Computed values

HSE06 run on Sr2Ga2O5 (Pbca), (010) surface, ending in Sr over half a plane of Sr and O, from the bulk band edges finished: ionization energy = 4.06 eV
r2SCAN run on Pd4Se(100) (P-421c, no. 114), top layer half a plane of Se, then Pd finished: Δz of surface Se (positive away from the slab center) = -0.04 Å